Computed values

Pb3Hf2SnO9 (P3m1), P substituting for O (site 2 of 3), 1 in 18 by DFT-HSE06 (remark: doubtful: it includes the strain energy of another functional's geometry) → substitution energy 5.87 eV
CrMo$_{7}$ (#166), tungsten incorporated on the chromium sublattice (W$_{\mathrm{Cr}}$), 1 in 4 by DFT-HSE06 → substitution energy -1.41 eV
Sc$_{4}$AsTe$_{3}$ (#65), phosphorus incorporated on the arsenic sublattice (P$_{\mathrm{As}}$), 1 in 4 by DFT-r2SCAN → substitution energy -0.35 eV
GaZnTa$_{4}$C$_{2}$ (#187), tin incorporated on the gallium sublattice (Sn$_{\mathrm{Ga}}$), 1 in 4 by TM (remark: doubtful: it includes the strain energy of another functional's geometry) → substitution energy 0.52 eV
Ni$_{2}$ZrSi$_{2}$ (#139), magnesium incorporated on the nickel sublattice (Mg$_{\mathrm{Ni}}$), 1 in 10 by DFT-HSE06 → substitution energy 1.73 eV
GeSe$_{2}$ (#122), tungsten incorporated on the germanium sublattice (W$_{\mathrm{Ge}}$), 1 in 10 by optB88-vdW (remark: doubtful: it includes the strain energy of another functional's geometry) → substitution energy 1.01 eV
Sc$_{4}$As$_{2}$SeS (#10), chlorine incorporated on the sulfur sublattice (Cl$_{\mathrm{S}}$), 1 in 4 by DFT-PBEsol → substitution energy 1.16 eV
Bi$_{2}$CoHf$_{4}$ (#15), iridium incorporated on the cobalt sublattice (Ir$_{\mathrm{Co}}$), 1 in 4 by DFT-r2SCAN → substitution energy -1.42 eV
GeCu2O4 (C2/c), Cr substituting for Ge, 1 in 4 by DFT-HSE06 (remark: doubtful: it includes the strain energy of another functional's geometry) → substitution energy -0.10 eV
Al$_{5}$In$_{2}$P$_{3}$As$_{4}$ (#160), tellurium incorporated on the phosphorus sublattice (Te$_{\mathrm{P}}$) (next to 4 Al), 1 in 9 by PET-OMat-S+D3(BJ) (machine-learned potential) → substitution energy 0.72 eV
BiGaZr$_{6}$ (#200), hafnium incorporated on the zirconium sublattice (Hf$_{\mathrm{Zr}}$), 1 in 24 by DFT-PBEsol → substitution energy 0.22 eV
Lu2Ir2O7 (Fd-3m), P substituting for O (next to 4 Lu), 1 in 28 by DFT-r2SCAN → substitution energy 9.20 eV
CdZn3S3Te (Cm), N substituting for S (site 3 of 3), 1 in 12 by DFT-HSE06 → substitution energy 3.36 eV
AlZnCuBa (#160), germanium incorporated on the aluminum sublattice (Ge$_{\mathrm{Al}}$), 1 in 8 by PET-MAD-S 1.6 (machine-learned potential) → substitution energy -0.21 eV
AlV$_{3}$ (#123), titanium incorporated on the vanadium sublattice (Ti$_{\mathrm{V}}$) (9-fold site), 1 in 24 by MACE-MPA-0 (machine-learned potential) → substitution energy -0.05 eV
cubic BAs (F-43m), Bi substituting for As, 1 in 27 by DFT-HSE06 (remark: doubtful: it includes the strain energy of another functional's geometry) → substitution energy 2.70 eV
Zn$_{5}$MgTe$_{6}$ (#156), aluminum incorporated on the zinc sublattice (Al$_{\mathrm{Zn}}$) (site 2 of 5), 1 in 15 by MACE-MPA-0 (machine-learned potential) → substitution energy 0.37 eV
Ag3Cu2 (P4mm), Pd substituting for Cu (site 4 of 4), 1 in 16 by PET-OMAD-S (machine-learned potential) → substitution energy -0.44 eV
SnZrHf$_{2}$Se$_{8}$ (#156), bismuth incorporated on the tin sublattice (Bi$_{\mathrm{Sn}}$), 1 in 4 by rVV10 → substitution energy 0.86 eV
Al$_{5}$As$_{4}$Sb (#8), tellurium incorporated on the arsenic sublattice (Te$_{\mathrm{As}}$) (site 2 of 4), 1 in 20 by DFT-r2SCAN (remark: doubtful) → substitution energy 1.30 eV
Pt$_{4}$MnLa$_{2}$Si$_{3}$ (#115), iron incorporated on the manganese sublattice (Fe$_{\mathrm{Mn}}$), 1 in 4 by DFT-r2SCAN (remark: not the ground state) → substitution energy 0.44 eV
CuSrAs (#109), lutetium incorporated on the strontium sublattice (Lu$_{\mathrm{Sr}}$), 1 in 10 by r2SCAN+SOC (remark: doubtful: it includes the strain energy of another functional's geometry) → substitution energy 0.53 eV
MoW$_{3}$Se$_{3}$Te$_{5}$ (#156), platinum incorporated on the tungsten sublattice (Pt$_{\mathrm{W}}$) (next to 6 Se), 1 in 9 by PET-OMat-S (machine-learned potential) (remark: doubtful: it includes the strain energy of another functional's geometry) → substitution energy 1.93 eV
HgZn2O3 (Fdd2), In substituting for Zn (site 1 of 3), 1 in 8 by SevenNet-0 (machine-learned potential) → substitution energy -0.26 eV